CoPt4Cu5 (P-1); HSE06; density of states within about 0.2 eV of the Fermi level 0.309 states/eV per atom; spin polarisation near the Fermi level -6.21 %; largest spin moment on one atom 2.529 μB
In2 Mg3 Ni2 (#166); PBEsol; density of states within about 0.4 eV of the Fermi level 0.362 states/eV per atom
TbIrSi3 (I4mm), (100) surface, 8.3 Å film; PBEsol; density of states within about 0.2 eV of the Fermi level 1.699 states/eV per atom; spin polarisation near the Fermi level -73.82 %; largest spin moment on one atom 5.847 μB
FeCoPd2 (I4/mmm), (100) surface, 3.7 Å film; PBEsol (remark: doubtful: the result may have an error that comes from the set-up or the analysis); largest spin moment on one atom 3.154 μB